Computed values

Calculations on a (112) slab of Cs4TlSbCl12 [I41/amd, #141] (top layer Cs2Cl6, then TlSb) with r2SCAN+rVV10 yield an average surface stress (f_xx + f_yy)/2 (positive in tension) of 0.0 N/m.

With r²SCAN, we obtain for a (010) slab of indium monosulfide [Pnnm, #58] (top layer S, then In) an average surface stress (f_xx + f_yy)/2 (positive in tension) of 0.8 N/m.

Calculations on a (10-10) slab of yttrium disilicide [P6/mmm, #191] (top layer Si, then Y) with r²SCAN yield an average surface stress (f_xx + f_yy)/2 (positive in tension) of 0.1 N/m.

Calculations on the (011) surface of Nb4Mo3Ru [Pmmm] (ending in half a plane of NbRu over NbMo) with r²SCAN yield an average surface stress (f_xx + f_yy)/2 (positive in tension) of 2.4 N/m.

With r²SCAN, we obtain for the (10-14) surface of SrAuAl4Ge2 [R-3m] (ending in Al over Al and Ge) an average surface stress (f_xx + f_yy)/2 (positive in tension) of 0.6 N/m.

With r²SCAN, we obtain for a (010) slab of La2Ru2Ga3 [P-1, #2] (top layer La, then Ga) an average surface stress (f_xx + f_yy)/2 (positive in tension) of 1.7 N/m.

Calculations on a (0001) slab of Sc4PdAgZn2 [R-3m, #166] (top layer a half-occupied layer of Ag, then Sc) with r²SCAN yield an average surface stress (f_xx + f_yy)/2 (positive in tension) of 1.4 N/m.

With r²SCAN, we obtain for the (20-1) surface of Rh3Te4 [C2/m] (ending in Te over Rh, Te and Rh) an average surface stress (f_xx + f_yy)/2 (positive in tension) of 1.2 N/m.

With r²SCAN, we obtain for a (10-11) slab of Y2RhSi3 [P63/mmc, #194] (top layer Rh, then 3 Si and 4 Y) an average surface stress (f_xx + f_yy)/2 (positive in tension) of 1.0 N/m.

With r²SCAN, we obtain for a (10-1) slab of Zr5TaN6 [C2/m, #12] (top layer Zr5TaN6, then Zr5TaN6) an average surface stress (f_xx + f_yy)/2 (positive in tension) of 4.4 N/m.

Calculations on the (001) surface of α-Sr2VO4 [I4/mmm] (ending in O over Sr) with r²SCAN yield an average surface stress (f_xx + f_yy)/2 (positive in tension) of 1.3 N/m.

With r²SCAN, we obtain for a (10-2) slab of Tm2OS2 [P21/c, #14] (top layer S, then Tm) (remark: 4f levels left out) an average surface stress (f_xx + f_yy)/2 (positive in tension) of 1.2 N/m.

Calculations on the (100) surface of C14H14CuN4O8 [P-1] (ending in H (out of OH) over half a plane of H, half a plane of C, C, half a plane of H, half a plane of H, N, N, half a plane of C, C, C, half a plane of H, H, O (out of OH) and CO) with r2SCAN+rVV10 yield an average surface stress (f_xx + f_yy)/2 (positive in tension) of 0.0 N/m.

Calculations on the (210) surface of rock-salt ScN [Fm-3m] (ending in ScN over ScN) with r²SCAN yield an average surface stress (f_xx + f_yy)/2 (positive in tension) of 0.7 N/m.

With r²SCAN, we obtain for a (112) slab of Sr2CuOsO6 [I4/m, #87] (top layer a half-occupied layer of O, then O) an average surface stress (f_xx + f_yy)/2 (positive in tension) of 0.5 N/m.

With r²SCAN, we obtain for a (101) slab of RhAu2Zn3 [P4/mmm, #123] (top layer Zn, then Au) an average surface stress (f_xx + f_yy)/2 (positive in tension) of 2.2 N/m.